When SiHCl3 adsorbed on non-crystalline SiO2 with 4.1 surface OH groups per square nanometer (1.45 nm² supercell) is calculated with r2SCAN+rVV10 (remark: not checked against measurements; one patch of a glass that a learned potential made; the slab has a lower form), the energy change on adsorption of the intact molecule (negative if bound) is -0.62 eV.